Simulation summary

| compound | case | method | remark | result |
|---|---|---|---|---|
| amorphous InGaZnO4 with 6.9 OH groups/nm² | surface In atom (bonded to 4 O, and to O of the adsorbate; 1.4 Å below the adsorbate-free surface's top heavy atom) beside reacted CO2 (turned into CHO3 (with OH from the slab, on In and Zn)), at a coverage of 0.86/nm² | PBEsol ΔSCF on r2SCAN+rVV10 geometries | its lab check passed, but had no case like this; one small patch, and a learned potential made the glass; the surface is metastable, as it has a lower form; its calibration, in a metal, may not carry over; other products may be lower | BE(In 3d5/2) relative to E_vac of the surface prior to adsorption (single-line experimental calibration) 449.65 eV |
| OH-terminated bixbyite In2O3(111) with a bridging OH density of 3.4 nm⁻² | surface In atom (bonded to 5 O; 1.7 Å below the surface's top heavy atom; one of 3 alike) | PBEsol ΔSCF on r2SCAN+rVV10 geometries | its calibration, in a metal, may not carry over | In 3d5/2 core-electron binding energy (CEBE) relative to vacuum after calibration to a single measured line 448.70 eV |